formula  space group  case  functional  remark  result  experiment
barium iron niobate  P4/mmm, tetragonal  Cl incorporated on the O sublattice (Cl_O) (next to 1 Fe and 1 Nb), Cl doping level: 16.7%  DFT-r2SCAN  not the ground state  D(E) averaged from about 0.4 eV below to about 0.4 eV above EF 0.208 states/eV per atom; spin polarization near EF -62.99 %; net spin magnetization integrated over the cell 3.889 μ_B; largest on-site spin moment 3.660 μ_B  -
β-silicon nitride(0001) surface  -  4.4-Å-thick slab  PBE+D3(BJ)  doubtful: it includes the strain energy of another functional's geometry  surface energy γ 3.17 J m⁻²  Si3N4 (phase not stated): mean surface energy 1.8 J/m² (clean powder)